First-principles data

With r2SCAN, we obtain for a Ga atom (bonded to 5 O; 2.60 Å from the defect) at interstitial H (charge -1; as a hydroxyl; nearest metals Ga at 2.6 Å, Ga at 2.6 Å, Zn at 3.1 Å, Zn at 3.1 Å and Zn at 3.2 Å) in melt-quenched amorphous InGaZnO4 (quench rate 3 K/ps) (remark: not checked against measurements; a learned potential made the glass; metals trap two of the electrons, and in HSE06 such forms are almost never as stable as charge +1; includes a lasting rearrangement of the glass; without the cell's charged background, about 0.2 eV higher per unit of positive charge; with the core hole its sign may differ) an initial-state Ga 1s binding-energy shift (relative to its element's mean in the defect-free film) of -0.04 eV and an initial-state Ga 1s binding-energy shift (relative to the same atom without the defect) of 0.04 eV.
Calculations on a Ga atom (bonded to 6 O; 3.47 Å from the defect) at an O vacancy holding one H (charge -1; as H on metal; the missing O was bonded to 3 Ga; nearest metals Ga at 1.3 Å, Ga at 1.6 Å, Ga at 2.6 Å, Ga at 3.5 Å and Ga at 3.5 Å) in amorphous form of Ga2O3 with r2SCAN (remark: not checked against measurements; a learned potential made the glass; metals trap two of the electrons, and in HSE06 such forms are almost never as stable as charge +1; without the cell's charged background, about 0.2 eV higher per unit of positive charge; with the core hole its sign may differ) yield an initial-state Ga 1s binding-energy shift (relative to its element's mean in the defect-free film) of 0.00 eV and an initial-state Ga 1s binding-energy shift (relative to the same atom without the defect) of -0.31 eV.
Calculations on a Ga atom (bonded to 5 O and 1 H; to 4 O without the defect; 1.81 Å from the defect) at interstitial H (charge -1; as H on metal; nearest metals Ga at 1.5 Å, Ga at 1.8 Å, Ga at 3.0 Å, Ga at 3.1 Å and Ga at 3.2 Å) in amorphous Ga-Zn oxide (Ga:Zn = 5:1) with r2SCAN (remark: not checked against measurements; a learned potential made the glass; usually not the lowest form at this charge; without the cell's charged background, about 0.2 eV higher per unit of positive charge; with the core hole its sign may differ) yield an initial-state Ga 1s binding-energy shift (relative to its element's mean in the defect-free film) of -0.20 eV and an initial-state Ga 1s binding-energy shift (relative to the same atom without the defect) of -0.33 eV.
With r2SCAN, we obtain for a Ga atom (bonded to 5 O; to 4 O without the defect; 3.90 Å from the defect) at an O vacancy holding one H (charge +1; as H on metal; the missing O was bonded to 3 Ga; nearest metals Ga at 1.7 Å, Ga at 2.0 Å, Ga at 2.2 Å, Ga at 3.5 Å and Ga at 3.5 Å) in amorphous In-Ga-Zn-O (In:Ga:Zn = 1:3:2) (remark: not checked against measurements; a learned potential made the glass; without the cell's charged background, about 0.2 eV higher per unit of positive charge; with the core hole its sign may differ) an initial-state Ga 1s binding-energy shift (relative to its element's mean in the defect-free film) of 0.54 eV and an initial-state Ga 1s binding-energy shift (relative to the same atom without the defect) of 0.55 eV.